gas-phase ligand exchange Ir(CH2CHCHCH2)Cp + AlCl3 → Ir(CH2CHCHCH2)Cl + AlCpCl2; transition-state theory with Eckart tunneling on PBE0-D3(BJ)//ωB97X-D3(BJ) (remark: not checked against measurements; in ωB97M-V at 300 °C it's limited by the products' separation, so only an upper bound; the pair may be trapped as a complex); log10 of the high-pressure-limit rate constant (cm³ molecule⁻¹ s⁻¹) at 100 °C -29.0; log10 of the high-pressure-limit rate constant (cm³ molecule⁻¹ s⁻¹) at 200 °C -24.5; log10 of the high-pressure-limit rate constant (cm³ molecule⁻¹ s⁻¹) at 300 °C -21.5; log10 of the high-pressure-limit rate constant (cm³ molecule⁻¹ s⁻¹) at 400 °C -19.5
amorphous In-Ga-Zn oxide (In:Ga:Zn = 1:2:1), Zn atom (bonded to 4 O; 3.99 Å from the defect) at an O vacancy holding one H (charge -1; as H on metal; the missing O was bonded to 1 In, 1 Ga and 1 Zn; nearest metals Ga at 1.6 Å, Zn at 1.7 Å, In at 2.5 Å, Zn at 3.2 Å and Ga at 3.2 Å); r2SCAN (remark: not checked against measurements; a learned potential made the glass; metals trap two of the electrons, and in HSE06 such forms are almost never as stable as charge +1; without the cell's charged background, about 0.2 eV higher per unit of positive charge; with the core hole its sign may differ); initial-state Zn 1s core-level binding energy shift relative to the Zn average in the defect-free film -0.24 eV; Zn 1s binding energy shift in the initial-state approximation, relative to the same atom without the defect -0.08 eV
(Zn, W)-codoped GaN in the rocksalt structure (37.5% and 12.5% of cation sites, respectively), fully relaxed Ga24Zn18W6N48 supercell, one special quasi-random structure; r2SCAN+rVV10; mean Bader net atomic charge on gallium 1.70 e; mean Bader net atomic charge on zinc 1.17 e; mean Bader net atomic charge on tungsten 2.56 e; mean Bader net atomic charge on nitrogen -1.61 e
rhombohedral perovskite LaAlO3, Mn atom occupying an Al lattice site (Mn_Al), dopant-favourable growth limit, (Δμ_Mn, Δμ_Al) = (0, -2.87) eV with respect to the elements; r2SCAN with HSE06 band edges (remark: a lower state may be missing; not checked against measurements); E_form at the VBM (q = +4) -2.43 eV
Zn2SnO4 (P4122) with H replacing 3.12% of the O atoms, i.e. 1.5×10²¹ H atoms per cm³, q = 0 dopants repeated periodically, site bonded to 3 Zn and 1 Sn, r2SCAN lattice constants of the undoped host, site point group 1, spin-orbit omitted; LAK on r2SCAN geometries (remark: not checked against measurements); free-electron-to-donor ratio n/ND 1
the gas-phase protolysis SiHCl2N(CH3)2 + HCl → SiCl3N(CH3)2 + H2; ωB97M-V//ωB97X-D3(BJ) (remark: this method missed its lab check on activation energies); activation enthalpy at 298 K relative to the separated reactants on the singlet surface 150.2 kJ/mol
bare Al(111), surface Al atom (bonded to 9 Al, and to Cl and Ta of the adsorbate; 0.2 Å above the adsorbate-free surface's top heavy atom) beside intact adsorbed TaCl5, coverage 0.91 per nm²; RPBE ΔSCF on r2SCAN+rVV10 geometries (remark: its lab check passed, but had no case like this); Al 2p3/2 core-level binding energy relative to EF (calibrated against one experimental peak) 72.75 eV; Al 2p3/2 binding energy shift relative to the substrate peak 0.11 eV
amorphous Ga-Zn-O with Ga:Zn = 2:1, O atom (bonded to 4 Ga; 2.84 Å from the defect) at an O vacancy with one H 3.5 Å away (charge -1; as H on metal; the missing O was bonded to 2 Ga and 1 Zn; the metals nearest to the vacant site are Ga at 1.3 Å, Ga at 1.8 Å, Zn at 2.1 Å, Ga at 3.2 Å and Ga at 3.5 Å); LAK on r2SCAN geometries (remark: such values missed their lab check; a learned potential made the glass; metals trap two of the electrons); ¹⁷O quadrupolar coupling constant C_Q 3.33 MHz
zinc adatom on copper (100); PBEsol (remark: the same calculation in r2SCAN+rVV10 missed its lab check on barriers); ΔE_hop, easy direction 0.384 eV; adatom–surface atom exchange barrier, Eex 0.935 eV
amorphous In-Zn-O with In:Zn = 5:1, In atom (bonded to 5 O and 1 H; to 5 O without the defect; 1.83 Å from the defect) at interstitial H (charge -1; as H on metal; nearest metals In at 1.7 Å, In at 1.8 Å, In at 2.7 Å, Zn at 3.4 Å and Zn at 3.6 Å); r2SCAN (remark: not checked against measurements; a learned potential made the glass; usually not the lowest form at this charge; without the cell's charged background, about 0.2 eV higher per unit of positive charge; with the core hole its sign may differ); initial-state In 1s core-level binding energy shift relative to the In average in the defect-free film -0.31 eV; In 1s binding energy shift in the initial-state approximation, relative to the same atom without the defect -0.25 eV
single zirconium solute atom on a substitutional site 2.3 Å below the (10-11) surface of ruthenium; BEEF-vdW on rescaled rev-vdW-DF2 geometries (remark: the same calculation in rev-vdW-DF2 missed its lab check on pure metals); Zr-for-Ru substitution energy vs. solid zirconium and ruthenium -0.73 eV; ΔE_seg (this site minus the equivalent site at 4.4 Å depth) -0.23 eV
rutile TiO2 (P42/mnm), Al on Ti's site next to interstitial H, charge -1, spin 1/2, about C1 symmetry, nucleus: O with 3 Ti at 1.87 to 2.03 Å, 2.03 Å from the atom with the most spin, the lower in isotropic coupling's size of 2 such; r2SCAN on HSE06 geometries; Voronoi atomic spin population ρ 0.010 electrons
clean (0001) surface of titanium, O atom (in CHO2; bonded to C, and to 3 Ti of the surface; one of 2 alike) of reacted HCOOH (split into CHO2 (on Ti) and H (on Ti)), coverage 0.84 × 10¹⁴ cm⁻²; PBEsol ΔSCF on r2SCAN+rVV10 geometries (remark: not checked against measurements; other products may be lower); O 1s binding energy shift relative to O bonded to C in gas-phase HCOOH (work function of the adsorbate-free surface added) -2.13 eV
hydroxylated (001)-oriented monoclinic ZrO2 surface with 7.5 × 10¹⁴ bridging OH/cm², band of the bend of OH bonded to two Zr (the 2nd highest in wavenumber of 4 such; one mode per cell) at the reacting site after the step O-H* + MoO2Cl2 → O-MoO2Cl* + HCl, supercell cross-section 1.1 nm²; PBEsol (remark: such values missed their lab check in r2SCAN+rVV10; the product may have lower forms); ω_harm 1100 1/cm
gas-phase dissociative ionization e⁻ + GaMe3(thf) → GaMe3 + THF⁺ + 2 e⁻, thf: tetrahydrofuran; ωB97M-V//ωB97X-D3(BJ) (remark: not checked against measurements); thermochemical threshold at 0 K 9.85 eV
gas-phase DEA channel BF3(thf) + e⁻ → BF2(thf)⁻ (weakly bound fragment complex) + F, thf: tetrahydrofuran; CCSD(T)//ωB97X-D3(BJ) (remark: not checked against measurements); thermochemical threshold at 0 K 6.55 eV
amorphous In-Ga-Zn oxide (In:Ga:Zn = 2:3:1), O atom (bonded to 2 In and 1 Ga at 1.87 to 2.15 Å), defect-free, quenched sample 6; HSE06 on r2SCAN geometries (remark: such values missed their lab check; a learned potential made the glass); ¹⁷O quadrupolar coupling constant C_Q 7.14 MHz
Hf(HCl)Cp(NH)Cl2 adsorbed on Hf/N-terminated HfN(100); rev-vdW-DF2 (remark: this method missed its lab check; an adsorbate's ring lies on the surface, and has nearly left its metal; some starts fell apart, so it may be short-lived); formation energy E_f with respect to solid hafnium and gaseous CH4, HCl, NH3 and H2 -2.56 eV
ZrC (Fm-3m), Bi on Zr's site, rich limits set by the pure elements or spontaneous vacancies, ignoring other compounds; RPBE on r2SCAN geometries (remark: not checked against measurements); solution energy of Bi under Zr-rich conditions, relative to bulk Bi 6.60 eV; solution energy of Bi under C-rich conditions, relative to bulk Bi 5.72 eV
hydrogen interstitial (H_i) in amorphous In-W oxide with In:W = 5:1, averaged across sites; HISS (remark: a learned potential made the glass; not checked against measurements; in r2SCAN it would probably ionise first at some sites); lowest Eb, metal-bound H → OH, single hop, charge -1 1.17 eV; ΔE‡ of the lowest-barrier H hop among metals, defect charge -1 0.69 eV
bare bixbyite In2O3(111), C atom (bonded to O and 2 C) of intact adsorbed hexafluoroacetylacetone (enol), coverage 0.56 per nm²; r2SCAN ΔSCF on r2SCAN+rVV10 geometries (remark: not checked against measurements); ΔEB(C 1s) vs. C bonded to O and 2 C in Hhfac(g) (heavy-neighbor distances 1.31, 1.36 and 1.52 Å) -2.54 eV; initial-state part of the C 1s shift (relative to C bonded to O and 2 C in gaseous Hhfac, 1.31, 1.36 and 1.52 Å from its heavy neighbours) -1.32 eV; final-state (screening) part of the C 1s shift (relative to C bonded to O and 2 C in gaseous Hhfac, 1.31, 1.36 and 1.52 Å from its heavy neighbours) -1.22 eV
a-SiO2-coated a-InGaZnO4, O atom (bonded to 1 H at 0.97 Å, 1 Ga at 1.86 Å and 1 In at 2.35 Å; bonded to the added H; 6.3 Å into the amorphous InGaZnO4 from the interface) at C on O's site with added H (charge +5; 5.2 Å into the amorphous InGaZnO4 from the interface) in a stack; HSE06 ΔSCF (remark: atoms' shifts narrowly missed their lab check; one small model of the interface; includes a wider rearrangement of the stack; an unsure alignment; atoms move off their sites); O 1s core-level shift relative to the same atom in the defect-free structure 1.54 eV
N diffusion along the Σ3 (110) twist grain boundary in bcc Mo; RPBE (remark: the same calculation in r2SCAN missed its lab check); Arrhenius activation energy for diffusion along [1-12], including any point-defect formation term 1.50 eV; Arrhenius activation energy for diffusion along [1-1-1], including any point-defect formation term 1.51 eV; change in diffusion activation energy from bulk to boundary (direction of lowest activation energy) 0.81 eV; Qgb − Qv + E_seg (minimum over directions, E_seg < 0 for segregation) -0.44 eV
polar Pca2_1 Hf0.5Zr0.5O2(001) slab between the N faces of two NbN(111) electrodes shorted together, 8-cation-layer ordered-alloy film, NaCl-type NbN coherently strained to it, single domain, atomically abrupt interfaces, cubic fluorite as the polarization reference; r2SCAN+rVV10 (remark: the same calculation in HSE06 missed its lab check; an electrode reconstructed); p-type SBH (polarization into the interface) 0.94 eV